Computed values

C₁₈H₆Mg₃O₁₂ in No. 148, electron transport / r²SCAN + spin-orbit coupling / thermoelectric power at 900 K and a carrier density of 1e+18 cm⁻³: -799 μV K⁻¹ / thermoelectric power at 900 K and a carrier density of 1e+19 cm⁻³: -600 μV K⁻¹ / thermoelectric power at 900 K and a carrier density of 1e+20 cm⁻³: -402 μV K⁻¹ / thermoelectric power at 900 K and a carrier density of 1e+21 cm⁻³: -200 μV K⁻¹
GdVO4 in I41/a / r²SCAN / specific isochoric heat capacity cv at T = 298 K: 0.410 kJ/(kg K)
MgPd₅P in No. 123 / r²SCAN / average phonon frequency of the Mg atoms: 234 cm^-1 / average phonon frequency of the Pd atoms: 141 cm^-1 / average phonon frequency of the P atoms: 282 cm^-1
Mn₂TiSe₄ in No. 8, at 300 kelvin / r²SCAN / lattice thermal conductivity along the a axis within a single 100 nm grain: 0.91 W/m-K / b-axis κph within one 100 nm crystallite: 1.9 W/m-K / single-grain lattice thermal conductivity κl (c axis, 100 nm grain): 0.94 W/m-K
AlCrSnO₆ in No. 102, at 600 kelvin / r²SCAN+U / frequency below which phonons contribute 50% of κL in 100 nm grains: 108 cm^-1 / frequency below which phonons contribute 90% of κL in 100 nm grains: 315 cm^-1
La₂Ag₂O₂TeSe in No. 99 / r²SCAN / largest thickness-shear coupling k²: 0.1 % / highest transverse thin-film piezoelectric coefficient e31,f: 0.06 C/m² / highest piezoelectric harvester figure of merit: 0.02 GPa
KPrTe2 in R-3m, holes / r²SCAN + spin-orbit coupling / maximum S²σ/τ at 300 K: 3.2 ×10¹⁰ W/(m K² s) / maximum S²σ/τ at 600 K: 10 ×10¹⁰ W/(m K² s) / maximum S²σ/τ at 900 K: 19 ×10¹⁰ W/(m K² s)
cupric molybdate-III / r²SCAN / Δa/a (%) per 1% ΔV/V: 0.54 / relative change in lattice constant b (%) for a volume expansion of 1%: 0.17 / relative change in cell parameter c (%) for a relative volume change of 1%: 0.46
Sc₂Ru₁₂P₇ in No. 174 / r²SCAN / shortest Ru–P bond length: 2.22 Å / shortest Sc–P bond length: 2.88 Å
Ag₂MgTiSe₄ in No. 82 / r²SCAN / no: 2.754 / refractive index nc (E ∥ c): 2.664
Al2CrF9 in P-3m1 / r²SCAN+U and HSE06 / wavenumber of the most intense infrared band: 631 cm^-1 / integrated intensity of the strongest infrared absorption band: 2107 km/mol / total integrated IR intensity: 4928 km/mol / maximum polar LO phonon wavenumber: 792 cm^-1
Ta3AlC2 in P63/mmc / r²SCAN (remark: without LO-TO splitting) / ω_max(Γ): 697 cm^-1
Ti₆CN₂ in No. 136 / r²SCAN / shortest Ti–N bond length: 2.07 Å / shortest Ti–C bond length: 2.09 Å
Na₃Rh(NO₂)₆ (sodium rhodium nitrite) in No. 166, p-type conduction / r²SCAN + spin-orbit coupling / maximum S²σ/τ at 300 K: 22 ×10¹⁰ W/(m K² s) / maximum S²σ/τ at 600 K: 28 ×10¹⁰ W/(m K² s) / maximum S²σ/τ at 900 K: 28 ×10¹⁰ W/(m K² s)
W2CoB2 in Immm / r²SCAN / r.m.s. band velocity at the Fermi level: 0.39 ×10⁶ m/s / logarithmic average phonon frequency ω_log: 29 meV / Allen–Dynes root-mean-square phonon frequency ω2: 40 meV / electron-phonon coupling constant λ times mean square phonon energy: 540 meV² / phonon energy at 50% of the integrated e-ph coupling strength λ: 23 meV / ħω_max: 86 meV
Na₂Er₂B₂TeO₁₀ in No. 14, at 600 kelvin / r²SCAN / lattice thermal conductivity along the a axis within a single 100 nm grain: 1.4 W/m-K / b-axis κph within one 100 nm crystallite: 1.6 W/m-K / single-grain lattice thermal conductivity κl (c axis, 100 nm grain): 2.0 W/m-K